Compound  Space group  Case  Theory  Remark  Result
O vacancy with added 2 F near the interface of SiO2 on Si0.75Ge0.25(110) strained to Si  -  distance from interface 1 into the amorphous SiO2: 0.3 Å  HSE06  one site in one model; not checked against measurements  binding energy (positive if bound) relative to 2 separate atoms of interstitial F 5.9 Å into the amorphous SiO2 (Fermi level at the VBM of Si0.75Ge0.25) 4.51 eV; binding energy (positive if bound) relative to 2 separate atoms of interstitial F 5.9 Å into the amorphous SiO2 (Fermi level at mid-gap of Si0.75Ge0.25) 3.61 eV; binding energy (positive if bound) relative to 2 separate atoms of interstitial F 5.9 Å into the amorphous SiO2 (Fermi level at the CBM of Si0.75Ge0.25) 2.72 eV
dissociation of adsorbed C2H6 into 2 adsorbed CH3 on the Al-terminated NiAl(100) surface  -  -  harmonic transition-state theory on r2SCAN+rVV10//rev-vdW-DF2  the same calculation in rev-vdW-DF2 missed its lab check on barriers  decadic logarithm of the forward rate coefficient in s⁻¹ at 200 °C -7.8; decadic logarithm of the forward rate coefficient in s⁻¹ at 300 °C -4.2; decadic logarithm of the forward rate coefficient in s⁻¹ at 400 °C -1.6; log10 of the reverse reaction rate per site in s⁻¹ at unit coverages and 300 °C -14.7; log10 of the fraction of gas-phase collisions with the surface that lead to reaction at 300 °C -16.2
α-cristobalite SiO2(101) with 2.4 OSiMe3 and 2.4 OH per nm²  -  F atom (bonded to Si of the surface) of reacted SF4 (split into CH3F3S (with CH3 from the slab, with no bond to the surface) and F (on Si)), coverage 0.61 per nm²  r2SCAN ΔSCF on r2SCAN+rVV10 geometries  its lab check passed, but had no case like this; one of several forms of this termination; other products may be lower  F 1s core-level binding energy (CLBE, from the surface's pre-adsorption vacuum level, aligned to one measured peak) 691.10 eV
ZnSe (F-43m) with a substitutional indium concentration of 1.4×10²¹ cm⁻³ (6.25% of the zinc sublattice)  -  periodically repeated neutral dopants, lattice constants fixed at the undoped r2SCAN values, no SOC  r2SCAN  not checked against measurements; its carriers are neither clearly free nor bound  shift ΔE of the lowest CBM-derived majority-spin level upon doping -0.298 eV; spectral weight of the lowest CBM-derived majority-spin level 86 %; doping-induced shift of the second-lowest majority-spin CBM sublevel 0.854 eV; w_2 of the split conduction band minimum (majority spin) 13 %
wurtzite AlN  P63mc  Ge on Al's site next to a vacancy of N, net spin 0 μB at charge -2 and 1 μB at charge -3  HISS + one-dimensional multiphonon theory with HSE06 coupling  such values missed their lab check badly, and real capture can be far faster  σ_n(T = 300 K) for direct multiphonon capture of an electron at a defect of charge -2 7.5e-20 cm²
amorphous oxide with a metal composition of In:Ga:Zn = 2:3:1  -  Ga atom (with a share of the trapped electrons; neighbours O at 1.87, 1.88 and 1.97 Å; nearest metal In at 2.67 Å; 1.79 Å from the defect) at an O vacancy holding one H (charge -1; as H on metal; the missing O was bonded to 1 In and 2 Ga; nearest metals In at 1.8 Å, Ga at 1.8 Å, Ga at 2.4 Å, Zn at 2.8 Å and In at 2.9 Å)  HSE06 on r2SCAN geometries  such values missed their lab check; a learned potential made the glass; metals trap two of the electrons, and in HSE06 such forms are almost never as stable as charge +1  ⁷¹Ga quadrupole coupling constant (C_Q) 18.6 MHz; electric-field-gradient (EFG) asymmetry η 0.37
H diffusion along the Rh(111)/β-Si3N4(0001) coincidence interface  -  lattices matched 25:3 by surface cells, in-plane rotation 30°, Si3N4 lattice strained to fit by 2% and 2%  r2SCAN  this method missed its lab check; an idealized interface  migration activation energy E_m of the H interstitial along [-101] 0.73 eV; migration activation energy E_m of the H interstitial along [1-21] 0.73 eV
SiO2 on 4H-SiC(1-100)  -  interstitial H (charge +1; 2.1 Å into the 4H-SiC from the interface; nearest its centre are H at 0.0 Å, C at 1.1 Å and Si at 1.7 Å) in a stack  PBEsol on HSE06 geometries  atoms' shifts narrowly missed their lab check; one small model of the interface  defect-induced C 1s BE shift in the initial-state approximation (one atom, 3.2 Å from the defect center) 0.48 eV; defect-induced Si 2p BE shift in the initial-state approximation (one atom, 3.3 Å from the defect center) 0.58 eV; defect-induced Si 2p BE shift in the initial-state approximation (one atom, 3.4 Å from the defect center) 0.55 eV